[r²SCAN + a Boltzmann-Landauer line model] polycrystalline hcp Ru interconnect line with no liner, aspect ratio 2, 295 K, diffuse walls, grain length = line width (remark: not checked against measurements; some of the line model's inputs missed their lab checks; the functionals differ widely on the bulk resistivity; the grain boundaries' resistance may not be converged): resistivity added by grain-boundary scattering (10 nm wide trench) = 7.18 μΩ cm, resistivity added by grain-boundary scattering (20 nm wide trench) = 3.59 μΩ cm